| crystal | space group | case | functional | remark | formation energy with the Fermi level at midgap [eV] |
|---|---|---|---|---|---|
| IrSiS | P2_1/c, #14 | Si monovacancy, in the growth that favours it most | r2SCAN with HSE06 band edges | further charges may be stable | 3.35 |